At the r2SCAN level, Ge3 Ir4 La2 Rh1 (P-4m2, No. 115) shows an a-axis length of 4.249 angstrom and a lattice parameter c of 10.35 angstrom. At the r²SCAN+D3(BJ) level, Br<sub>Cl</sub> (site 3 of 3) in At1 Cl3 (Cmc2<sub>1</sub>, No. 36) (substituted fraction x = 1/24) shows an a-axis length of 6.641 angstrom, a b of 9.905 angstrom, a lattice parameter c of 7.660 angstrom, a mean distance between the dopant and the closest atom of 2.616 angstrom and a change in average atomic volume of 0.400 %. According to r2SCAN, Hg<sub>Zn</sub> in As1 Na1 O4 Zn1 (I-4, No. 82) (substituted fraction x = 1/5) has an a-axis length of 4.952 angstrom, a lattice parameter c of 8.373 angstrom, a ⟨d⟩ from the doped site to its 4 NNs of 2.248 angstrom and a change in average atomic volume of 2.659 %. At the r2SCAN level, Co1 In1 Sc3 (P6<sub>3</sub>/mmc, No. 194) shows an a-axis length of 6.890 angstrom, a lattice parameter c of 5.091 angstrom, a mass per unit volume of 4.897 g/cm3, a mean NN distance of 2.605 angstrom and a shortest interatomic contact of 2.468 angstrom. At the r2SCAN level, Ag<sub>Pt</sub> (next to 2 In and 10 Pt) in In1 Pt5 (P-62m, No. 189) (substituted fraction x = 1/30) shows an a-axis length of 4.886 angstrom, a lattice parameter c of 4.654 angstrom, a ⟨d⟩ from the doped site to its 12 NNs of 2.842 angstrom and a change in average atomic volume of 0.316 %. According to r2SCAN, Li<sub>Rh</sub> in B2 RhAl (substituted fraction x = 1/32) has an a-axis length of 2.978 angstrom, a ⟨d⟩ from the doped site to its 8 NNs of 2.565 angstrom and a change in average atomic volume of 0.010 %. According to r2SCAN, Ag<sub>Ru</sub> (site 2 of 3) in Mn3 Ru3 V2 (R3m, No. 160) (substituted fraction x = 1/12) (remark: doubtful) has an a-axis length of 4.256 angstrom, a lattice parameter c of 20.88 angstrom, a ⟨d⟩ from the doped site to its 14 NNs of 2.817 angstrom and a change in average atomic volume of 1.272 %. According to r2SCAN, Cu2 Ge1 S3 (Imm2, No. 44) has an a-axis length of 3.749 angstrom, a b of 11.10 angstrom and a lattice parameter c of 5.276 angstrom. At the r2SCAN level, W<sub>Na</sub> (6-fold site) in Au1 Na2 Sn3 (P6<sub>3</sub>/mmc, No. 194) (substituted fraction x = 1/8) shows an a-axis length of 9.737 angstrom, a lattice parameter c of 7.617 angstrom, a ⟨d⟩ from the doped site to its 6 NNs of 2.830 angstrom and a change in average atomic volume of 0.860 %. According to HSE06, I<sub>Cl</sub> in a sheet of Cl1 O1 Tl1 (substituted fraction x = 1/8) has an a-axis length of 3.708 angstrom, a b of 4.183 angstrom, a vertical distance between the top and bottom atoms of 6.146 angstrom, a ⟨d⟩ from the doped site to its 2 NNs of 2.882 angstrom and an areal strain based on area per atom of 0.600 %. According to PBEsol, Cl<sub>Te</sub> in Bi2 O2 Te1 (I4/mmm, No. 139) (substituted fraction x = 1/5) has an a-axis length of 3.974 angstrom, a lattice parameter c of 12.48 angstrom, a ⟨d⟩ from the doped site to its 22 NNs of 3.701 angstrom and a change in average atomic volume of -0.820 %. According to r2SCAN, As<sub>Bi</sub> in Bi2 Sb2 Te3 (R-3m, No. 166) (substituted fraction x = 1/8) has an a-axis length of 4.359 angstrom, a lattice parameter c of 43.28 angstrom, a ⟨d⟩ from the doped site to its 3 NNs of 2.802 angstrom and a change in average atomic volume of -1.389 %. Measurements on Al2 O3 (P63/mmc) find a = 5.63 Å (χ) and a density of 3.35 g/cm³ (χ). According to HSE06, Al2 O3 (P6<sub>3</sub>/mmc, No. 194) has an a-axis length of 3.005 angstrom, a lattice parameter c of 11.50 angstrom, a mass per unit volume of 3.764 g/cm3, a mean NN distance of 1.863 angstrom and a shortest interatomic contact of 1.735 angstrom. According to r2SCAN, P<sub>Se</sub> in Cr1 Cs1 Se2 (R-3m, No. 166) (substituted fraction x = 1/14) has an a-axis length of 3.899 angstrom, a lattice parameter c of 23.98 angstrom, a ⟨d⟩ from the doped site to its 3 NNs of 2.426 angstrom and a change in average atomic volume of -0.472 %. According to r2SCAN, K2TlAsCl6 (R3) has an a-axis length of 7.554 angstrom and a lattice parameter c of 19.02 angstrom. At the r2SCAN level, Y<sub>Sb</sub> (6-fold site) in Sb4 Te3 (R-3m, No. 166) (substituted fraction x = 1/16) shows an a-axis length of 4.312 angstrom, a lattice parameter c of 44.02 angstrom, a ⟨d⟩ from the doped site to its 6 NNs of 3.085 angstrom and a change in average atomic volume of 1.224 %. According to r²SCAN+D3(BJ), VPt2Se4Te2 (C2/m) has an a-axis length of 6.670 angstrom, a b of 11.15 angstrom and a lattice parameter c of 5.471 angstrom. According to r2SCAN, Ba7 Bi1 O2 Sb2 (I4/mmm, No. 139) has an a-axis length of 5.349 angstrom and a lattice parameter c of 29.30 angstrom. At the r2SCAN level, Pb<sub>Mg</sub> in Mg2 Pd5 Y1 (I4/mmm, No. 139) (substituted fraction x = 1/8) shows an a-axis length of 4.201 angstrom, a lattice parameter c of 15.14 angstrom, a ⟨d⟩ from the doped site to its 12 NNs of 2.861 angstrom and a change in average atomic volume of 1.556 %. At the r2SCAN level, Zr<sub>Ti</sub> (site 3 of 4) in O3 Ti1 V1 (P1, No. 1) (substituted fraction x = 1/8) (remark: not the ground state) shows an a-axis length of 5.095 angstrom, a b of 5.493 angstrom, a lattice parameter c of 7.501 angstrom, a ⟨d⟩ from the doped site to its 6 NNs of 2.098 angstrom and a change in average atomic volume of 1.768 %. According to PBEsol, W substituting for Ni in NiAl2O4 (I41/amd) (1 in 4) has an a-axis length of 5.738 angstrom, a lattice parameter c of 8.185 angstrom, a ⟨d⟩ from the doped site to its 4 NNs of 1.942 angstrom and a change in average atomic volume of 2.568 %. According to r2SCAN, Mg1 Pd6 Ta1 (P4/mmm, No. 123) has an a-axis length of 3.941 angstrom and a lattice parameter c of 7.825 angstrom. At the r2SCAN level, Hf substituting for La in LiLa2FeO6 (R-3) (1 in 8) (remark: not the ground state) shows an a-axis length of 5.455 angstrom, a lattice parameter c of 13.10 angstrom, a ⟨d⟩ from the doped site to its 9 NNs of 2.438 angstrom and a change in average atomic volume of 0.356 %. According to r2SCAN, Ag6 Sn2 Sr1 (P4/mmm, No. 123) has an a-axis length of 4.697 angstrom and a lattice parameter c of 9.021 angstrom. According to r2SCAN, O<sub>N</sub> in beta-CuCNS (P6<sub>3</sub>mc, No. 186) (substituted fraction x = 1/8) has an a-axis length of 3.777 angstrom, a lattice parameter c of 10.94 angstrom, a mean distance between the dopant and the closest atom of 1.211 angstrom and a change in average atomic volume of -0.251 %. According to r2SCAN, Sc<sub>Ta</sub> (3-fold site) in Ta<sub>3</sub>AlC<sub>2</sub> MAX phase (substituted fraction x = 1/24) has an a-axis length of 3.101 angstrom, a lattice parameter c of 19.14 angstrom, a ⟨d⟩ from the doped site to its 3 NNs of 2.225 angstrom and a change in average atomic volume of 0.587 %. At the r2SCAN level, Ge3 Si3 Sn1 (Cm, No. 8) shows an a-axis length of 6.976 angstrom, a b of 4.024 angstrom and a lattice parameter c of 23.19 angstrom. According to r2SCAN, Zn<sub>Si</sub> (3-fold site) in Si5 Yb3 (P31m, No. 157) (substituted fraction x = 1/15) has an a-axis length of 6.569 angstrom, a lattice parameter c of 4.189 angstrom, a ⟨d⟩ from the doped site to its 3 NNs of 2.437 angstrom and a change in average atomic volume of -0.868 %. At the r2SCAN level, Al5 Co1 Nb1 (P4/mmm, No. 123) shows an a-axis length of 4.036 angstrom and a lattice parameter c of 6.527 angstrom. According to r2SCAN, Al2 Sb1 Zr5 (Fmmm, No. 69) has an a-axis length of 10.38 angstrom, a b of 10.38 angstrom and a lattice parameter c of 12.57 angstrom. According to r2SCAN, Zr<sub>Ti</sub> in NiAs-type TiSe (P6<sub>3</sub>/mmc, No. 194) (substituted fraction x = 1/18) has an a-axis length of 3.436 angstrom, a lattice parameter c of 6.784 angstrom, a ⟨d⟩ from the doped site to its 6 NNs of 2.671 angstrom and a change in average atomic volume of 1.089 %. At the r2SCAN level, a silicon substitutional on zinc in stannite Cu2ZnGeS4 (I-42m, no. 121) (1 in every 4 substituted) shows an a-axis length of 5.341 angstrom, a lattice parameter c of 10.52 angstrom, a ⟨d⟩ from the doped site to its 4 NNs of 2.142 angstrom and a change in average atomic volume of 1.276 %.